Mg2Cu3As in R-3m by r²SCAN-L → average DOS within approximately ±0.2 eV of the Fermi level 0.267 states/eV per atom
tetragonal ZnTl₂ in I4/mcm by DFT-PBEsol → average volume per atom 23.8 Å^3/atom
tetragonal Sr₃CaMg₂ in P4/mmm by DFT-PBEsol → c33 23.87 GPa, c44 17.51 GPa, direction-averaged Drude plasma frequency 3.062 eV, in-plane Drude plasma frequency 3.299 eV, orientation-averaged ρλ product 21.31 10⁻¹⁶ Ω m², ab-plane ρ × λ 18.84 10⁻¹⁶ Ω m²
orthorhombic Co₄Ni in Immm, ε_biax = +1.2% in the (100) plane by PET-OMat-S (machine-learned potential) → strain energy E_s 3.721 meV atom⁻¹, average of the two in-plane principal stresses (tension taken as positive) 4.522 GPa